Calculated properties

Formula, Symmetry, System, Method, Result, lab value
MoS2Se6W3, P3m1, ε_biax = -0.75% in the (0001) plane, rVV10, lowest zone-centre optic mode frequency (negative when imaginary) 15.59 1/cm, -
rock-salt gallium(III) nitride, Fm-3m, +1% strain applied along the [001] axis, PBEsol, computed minimum direct band gap 2.694 eV, unstrained GaN (P63mc): band gap = 3.3 eV (298 K)
BaNa2, P6_3/mmc, -, r²SCAN, density of states within about 0.4 eV of the Fermi energy 0.771 states/eV per atom, -
Cu3Ti2, C2/m, in the Ti2Pd3 lattice, PBEsol, density of states within about 0.2 eV of the Fermi energy 1.229 states/eV per atom, -